Crystal	System	Theory	Remark	Result
(0001) plane of graphite	one impact of a neutral 48 eV Ar atom, incident along the normal, on a line that passes 0.08 Å from C at the top and 1.36 Å from C at the top, slab at 0 K	r2SCAN molecular dynamics	not checked against measurements; one trajectory, not a mean	kinetic energy of the reflected Ar 8.76 eV; share of its energy that the reflected Ar keeps 18.3 %; exit angle of the reflected Ar (from the normal) 3 degrees; scattering angle of the reflected Ar (from its incident direction) 177 degrees
gaseous HNO3⁻	doublet, much stretched, anion of: nitric acid	ωB97X-D3(BJ)	-	shortest N-O distance 1.217 Å; shortest O-H distance 0.965 Å